Computed values

| formula | space group | system | functional | remark | result |
|---|---|---|---|---|---|
| CuSiO3 | Pmma | -1% biaxial strain in the (001) plane | RS-DDH | not the ground state | largest spin moment on one atom 0.778 μB |
| thortveitite-type manganese pyroarsenate | - | - | DFT-r2SCAN | not the ground state | largest spin moment on one atom 4.386 μB |
| Mn2Pb3Se2Te3 | R3m | - | DFT (LDA) | not the ground state | largest spin moment on one atom 4.501 μB |
| BaV$_{2}$F$_{6}$ | P$\bar{3}$1m | - | PBEsol+SOC | not the ground state | largest spin moment on one atom 2.668 μB; largest orbital moment on one atom, in size 0.044 μB |